Calculated properties

Compound & Space group & Theory & net magnetization [μ_B/atom] \\
\hline
CeRuAsO & P4/nmm & r²SCAN & 0.2 \\